Simulation summary

r2SCAN+rVV10 gives one Kr atom in a-Y2Si2O7 (most stable site in a single supercell, center 2.58 Å from the nearest unperturbed host atom, shortest guest–host distance d(Kr–O) = 2.79 Å, static) (remark: a learned potential made the glass) a QTAIM charge of Kr of 0.00 e, a largest single-atom displacement of the glass network of 0.26 Å and a deformation energy of the glass of 0.27 eV.